Computed values

crystal, space group, theory, result
YSc2Hf, C2/m, DFT (r2SCAN), magnetic moment 0.00 μB/atom
BiSb3Te6, R-3m, r2SCAN+rVV10, hole mass (in the ab plane) 0.11 m_e; hole mass (along c) 0.30 m_e
Sc2HfZn3, P4/mmm, DFT (r2SCAN), states at Fermi level with spin-orbit coupling 0.66 per eV per atom; cohesive energy with spin-orbit coupling 3.42 eV/atom
BaY2Si2S8, Cc, r2SCAN+SOC, valence spin splitting 4 meV; conduction spin splitting 14 meV
ordered Mg0.75Cd0.25Br2, R-3m, r2SCAN+rVV10, nearest neighbours (Mg–Br) 2.68 Å; nearest neighbours (Cd–Br) 2.76 Å
HfPdSi, P-62m, DFT (r2SCAN), plasma frequency 1.52 eV; rms Fermi velocity 1.82 ×10⁵ m/s; resistivity times mean free path 48.4 ×10⁻¹⁶ Ω m²; lowest plasma frequency 1.27 eV; highest plasma frequency 1.93 eV; resistivity times mean free path along best axis 34.3 ×10⁻¹⁶ Ω m²
KTl5Cl6, C2/m, r2SCAN+SOC, valence spin splitting 0.00 meV; valence spin splitting coefficient α 0.00 eV Å; conduction spin splitting 0.00 meV; conduction spin splitting coefficient α 0.00 eV Å
LiBa3RuIrO9, P63mc, DFT (r2SCAN), volume 13.8 Å³/atom